{"compound": "grain-boundary diffusion of Ti in the fcc Ir Σ5 (001) twist boundary", "method": "RPBE", "remark": "the same calculation in r2SCAN missed its lab check", "segregation energy from its most stable site in bulk Ir (negative if bound) [eV]": -0.17}